{"formula": "In6Sn7", "sg": "R-3m", "case": "(0001) surface, 10.1 Å film", "xc": "r2SCAN meta-GGA", "electron work function [eV]": 4.11}
{"formula": "Ni5Cu7", "sg": "P3m1", "xc": "HSE06 hybrid DFT", "density of electronic states g(E) within roughly 0.4 eV on either side of the Fermi level [states/eV per atom]": 0.269, "spin polarization P close to the Fermi level [%]": -17.36, "maximum site-projected spin moment [μ_B]": 1.081}
{"formula": "VWAs8", "sg": "C2", "xc": "r²SCAN+SOC", "remark": "doubtful: it includes the strain energy of another functional's geometry", "ΔE_mix vs. C2/c WAs4 and C2/c VAs4 [meV per atom]": -6.431}
{"formula": "ScVIr6", "sg": "P4/mmm", "xc": "DFT (PBEsol)", "density of electronic states g(E) within roughly 0.4 eV on either side of the Fermi level [states/eV per atom]": 0.771, "ΔE_mix vs. Pm-3m VIr3 and Pm-3m ScIr3 [meV per atom]": -17.44}
{"formula": "GaTaO4", "sg": "Pbcn", "case": "(010) face, 5.8 Å film", "xc": "HSE06 hybrid DFT", "surface energy per unit area [J m⁻²]": 0.56}
{"formula": "FeGeO3 clinopyroxene", "sg": "C2/c", "case": "(001) face, 10.0 Å film", "xc": "vdW-DF", "remark": "doubtful: the gap is so narrow that the bands may be crossed or inverted", "calculated Eg [eV]": 0.14}
{"formula": "ScRu4Sn6", "sg": "I-42m", "case": "(001) face, 4.9 Å film", "xc": "r2SCAN meta-GGA", "electron work function [eV]": 4.55}
{"formula": "In3Se", "sg": "R-3m", "case": "(10-10) face, 3.4 Å film", "xc": "r2SCAN meta-GGA", "remark": "doubtful", "density of electronic states g(E) within roughly 0.2 eV on either side of the Fermi level [states/eV per atom]": 0.328}